1. monoclinic Ag2KCs3P2 (Pm, #6): r²SCAN (remark: doubtful) one-third of the trace of the high-frequency dielectric tensor 6.018, directionally averaged long-wavelength refractive index 2.453
2. tetragonal BiIn2Pt4Ti4Sb (I-4, #82), under uniaxial strain of +3% in the [110] direction: PBEsol (remark: doubtful) one-third of the trace of the high-frequency dielectric tensor 22.59, directionally averaged long-wavelength refractive index 4.753